Formula & Symmetry & System & Theory & Remark & Result \\
\hline
amorphous ternary oxide containing gallium and zinc in a mole ratio of 1 to 1 & - & O atom (of a hydroxyl; neighbours Ga at 1.97 Å (which has 5 O), Zn at 2.04 Å (5 O); H at 0.974 Å; 0.97 Å from the defect) at interstitial H (charge -1; as a hydroxyl; nearest metals Ga at 2.4 Å, Zn at 2.4 Å, Ga at 2.7 Å, Ga at 2.8 Å and Ga at 2.8 Å) & HSE06 ΔSCF on r2SCAN geometries & a learned potential made the glass; metals trap two of the electrons, and in HSE06 such forms are almost never as stable as charge +1; includes a lasting rearrangement of the glass; without the cell's charged background, about 0.2 eV higher per unit of positive charge & O 1s XPS binding energy shift vs. the mean over O atoms in the defect-free film 0.67 eV \\
a-Al₂O₃/a-SiO₂ stack & - & O atom (bonded to 3 Al at 1.75 to 2.14 Å; 3.6 Å from the defect's centre; 1.2 Å into the amorphous Al2O3 from the interface) at interstitial H (charge -1; 0.5 Å into the amorphous Al2O3 from the interface) in a stack & HSE06 ΔSCF & atoms' shifts narrowly missed their lab check; one small model of the interface; includes a wider rearrangement of the stack & O 1s BE shift vs. the same atom without the defect 0.42 eV \\
a-InGaZnO₄ (cooling rate 3 K/ps) & - & O atom (of a hydroxyl; neighbours Zn at 1.99 Å (which has 5 O), Zn at 2.00 Å (4 O), In at 2.24 Å (7 O); H at 0.984 Å; 0.98 Å from the defect) at interstitial H (charge -1; as a hydroxyl; nearest metals Ga at 2.4 Å, Zn at 2.5 Å, Zn at 2.6 Å, In at 2.7 Å and In at 2.8 Å) & r2SCAN ΔSCF & a learned potential made the glass; metals trap two of the electrons, and in HSE06 such forms are almost never as stable as charge +1; includes a lasting rearrangement of the glass; without the cell's charged background, about 0.2 eV higher per unit of positive charge & O 1s XPS binding energy shift vs. the mean over O atoms in the defect-free film 1.03 eV \\
cubic yttrium sesquioxide & #206 & Cl_O, charge +1, atom: O with 4 Y at 2.14 to 2.36 Å, 4.7 Å from the defect & r2SCAN ΔSCF & such values missed their lab check & ΔBE(O 1s) vs. defect-free bulk 0.55 eV; initial-state component of the oxygen 1s XPS chemical shift, referenced to the defect-free host 0.48 eV; ΔEB(O 1s) due to final-state effects (vs. the pristine host) 0.07 eV \\
m-hafnium(IV) oxide & - & Au_Hf, charge -3, atom: O with 2 Hf at 1.99 to 2.17 Å, 1 Au at 2.01 Å and 2 O at 2.42 to 2.58 Å, 2.0 Å from the defect & r2SCAN ΔSCF & such values missed their lab check & O 1s binding energy shift with respect to the corresponding site in the pristine bulk -0.67 eV; O 1s core-level shift with respect to the site-averaged pristine bulk value -0.91 eV; initial-state contribution to the O 1s core-level shift relative to the same site in the perfect crystal -0.39 eV; final-state term of the O 1s CLS (referenced to the equivalent site in the defect-free bulk) -0.28 eV \\
amorphous In-Ga oxide (In:Ga = 3:1) & - & O atom (of a hydroxyl; neighbours In at 2.17 Å (which has 5 O), In at 2.32 Å (6 O), In at 2.37 Å (6 O); H at 0.978 Å; 0.98 Å from the defect) at interstitial H (charge -1; as a hydroxyl; nearest metals In at 2.6 Å, In at 2.7 Å, In at 2.8 Å, In at 2.9 Å and In at 3.1 Å) & r2SCAN ΔSCF & a learned potential made the glass; it may ionize in a larger cell; metals trap two of the electrons, and in HSE06 such forms are almost never as stable as charge +1; without the cell's charged background, about 0.2 eV higher per unit of positive charge & O 1s XPS binding energy shift vs. the mean over O atoms in the defect-free film 1.71 eV \\
Al₂O₃ on (0001)-oriented GaN & - & O atom (bonded to 3 Al at 1.72 to 2.00 Å; 1.9 Å from the defect's centre; 2.9 Å into the amorphous Al2O3 from the interface at the N face (000-1) of GaN) at interstitial H (charge +1; 3.5 Å into the amorphous Al2O3 from the interface at the N face (000-1) of GaN) in a stack & HSE06 ΔSCF & atoms' shifts narrowly missed their lab check; one small model of the interface; the glass has partly ordered; includes a wider rearrangement of the stack & O 1s XPS peak shift toward higher binding energy from the average position inside the amorphous Al₂O₃ before the defect is introduced 0.69 eV \\
m-zirconium(IV) oxide & - & Pd_Zr, charge -2, atom: O with 3 Zr at 2.04 to 2.17 Å, 3.1 Å from the defect & HSE06 ΔSCF on r2SCAN geometries & such values missed their lab check & O 1s binding energy shift with respect to the corresponding site in the pristine bulk -1.14 eV; O 1s core-level shift with respect to the site-averaged pristine bulk value -0.89 eV \\
ZrO₂/SiO₂/Si(001) & - & O atom (bonded to 2 Si at 1.61 to 1.62 Å with an angle of 146°; 2.5 Å into the amorphous SiO2 from the Si/SiO2 interface at the channel's upper face) in a stack & r2SCAN ΔSCF on HSE06 geometries & atoms' shifts narrowly missed their lab check; one small model of the interface & O 1s binding energy shift with respect to the average peak position within the amorphous SiO₂ on the upper surface of the channel -0.01 eV \\
amorphous In-Ga-Zn oxide (In:Ga:Zn = 1:1:4) & - & O atom (neighbours Ga at 1.87 Å (which has 4 O), Zn at 2.02 Å (4 O), Zn at 2.08 Å (4 O), Zn at 2.31 Å (4 O); 2.75 Å from the defect) at an O vacancy holding one H (charge +1; as H on metal; the missing O was bonded to 2 Ga and 1 Zn; nearest metals Zn at 1.9 Å, Ga at 1.9 Å, Ga at 1.9 Å, Ga at 3.2 Å and Ga at 3.4 Å) & LAK ΔSCF on r2SCAN geometries & not checked against measurements; a learned potential made the glass; without the cell's charged background, about 0.2 eV higher per unit of positive charge & O 1s XPS binding energy shift vs. the mean over O atoms in the defect-free film 0.29 eV \\
a-Ga₂O₃ & - & O atom (neighbours Ga at 1.84 Å (which has 5 O), Ga at 1.85 Å (3 O), Ga at 1.90 Å (5 O); 2.99 Å from the defect) at interstitial H (charge -1; as H on metal; nearest metals Ga at 1.5 Å, Ga at 2.7 Å, Ga at 2.9 Å, Ga at 3.1 Å and Ga at 3.4 Å) & r2SCAN ΔSCF & not checked against measurements; a learned potential made the glass; usually not the lowest form at this charge; without the cell's charged background, about 0.2 eV higher per unit of positive charge & O 1s XPS binding energy shift vs. the mean over O atoms in the defect-free film -0.02 eV \\
α-quartz silicon(IV) oxide & - & (Ge_Si + Hᵢ) complex, charge +1, atom: O with 1 H at 1.00 Å, 1 Si at 1.73 Å and 1 Ge at 1.89 Å, 1.0 Å from the defect & PBEsol ΔSCF on r2SCAN geometries & such values missed their lab check & ΔBE(O 1s) vs. defect-free bulk 3.29 eV \\
a-HfO₂ and a-SiO₂ between two TiN(001) electrodes (+1.7 O/nm²) & - & added O atom (bonded to 1 Ti at 2.02 Å and 2 Hf at 2.08 to 2.09 Å; 2.0 Å into the amorphous HfO2 from the electrode's outer plane) at interstitial O (2.0 Å into the amorphous HfO2 from the electrode's outer plane) in a stack & LAK ΔSCF on r2SCAN geometries & atoms' shifts narrowly missed their lab check; one small model of the interface; includes a wider rearrangement of the stack; atoms move off their sites; the shift's zero is unsure by a few tenths of an eV & O 1s binding energy shift with respect to the average in defect-free amorphous HfO₂ at 3–5.5 Å from the metal -0.78 eV \\
Al₂O₃ on the In-terminated InAs(001) surface & - & O atom (bonded to 2 Al at 1.72 to 1.74 Å with an angle of 126°; 5.6 Å into the amorphous Al2O3 from the interface) in a stack & HSE06 ΔSCF & atoms' shifts narrowly missed their lab check; one small model of the interface & O 1s binding energy shift relative to the average inside the amorphous Al₂O₃ -1.05 eV \\
a-HfO₂/a-SiO₂ stack & - & O atom (bonded to 3 Hf at 2.00 to 2.65 Å; 3.8 Å from the defect's centre; 4.2 Å into the amorphous HfO2 from the interface) at a regular Hf atom (as a self-trapping site) (charge -2; 2.0 Å into the amorphous HfO2 from the interface) in a stack & PBEsol ΔSCF on HSE06 geometries & atoms' shifts narrowly missed their lab check; one small model of the interface; includes a wider rearrangement of the stack & O 1s BE shift vs. the same atom without the defect -0.64 eV; initial-state O 1s binding energy shift relative to the same atom in the defect-free structure -0.60 eV; ΔEB^final(O 1s), screening term only, vs. the same atom without the defect -0.04 eV \\
SiO2 on the polar faces of 4H-SiC (model 3) & - & O atom (bonded to 2 Si at 1.61 to 1.66 Å with an angle of 145°; 3.6 Å from the defect's centre; 1.6 Å into the amorphous SiO2 from the interface at the C face (000-1) of 4H-SiC) at interstitial C (charge 0; 0.4 Å into the amorphous SiO2 from the interface at the C face (000-1) of 4H-SiC) in a stack & HSE06 ΔSCF & atoms' shifts narrowly missed their lab check; one small model of the interface; a lower structure may be missing & O 1s BE shift vs. the same atom without the defect -0.69 eV \\